Ca2Ni3PdAs4 (P-4m2) / r²SCAN / resistivity times mean free path along worst axis 20.9 ×10⁻¹⁶ Ω m²
Hf2RhIn (P4/mmm) / r²SCAN / resistivity times mean free path along worst axis 15.8 ×10⁻¹⁶ Ω m²